- w-GaN:La with La at 8.33% of cation sites, (0001) film at -3% biaxial strain, one quasi-random Ga44La4N48 cell: r2SCAN+rVV10 (remark: not checked against measurements) cell length a 3.151 Å, c 5.351 Å
- polar Pca2₁ phase of ZrO$_2$ with 12.5 cat.% La and compensating vacancies on 3.12% of O sites, (001) film at 0% biaxial strain, one quasi-random Zr28La4O62 cell: r2SCAN+rVV10 (remark: the polar phase is strongly distorted) effective number of nearest neighbors of La 7.4, average bond distance of La to its bonded neighbors 2.430 Å, effective number of nearest neighbors of Zr 6.5, average bond distance of Zr to its bonded neighbors 2.146 Å, effective number of nearest neighbors of O 3.3, average bond distance of O to its bonded neighbors 2.162 Å
- nickel monoaluminide (space group Pm-3m, no. 221), rhenium on the nickel site: RPBE + defect scattering theory (remark: not checked against measurements) Δρ$_0$/c in the dilute limit 9.80 μΩ cm per at.%
- single Na atom on a freestanding h-BN sheet, one layer thick, with one B atom removed: RPBE on r2SCAN+rVV10 geometries (remark: the same calculation in r2SCAN+rVV10 missed its lab check) E$_{sheet}$ + E$_{free}$ atom − E$_{sheet}$+atom at the most stable site 3.78 eV, energy of the transition state for crossing the sheet, with the free atom as zero -0.84 eV, ΔE$_{min}$ (ref. adatom on pristine sheet) -3.81 eV, transition-state energy of through-layer migration, adatom on the pristine layer as reference -0.86 eV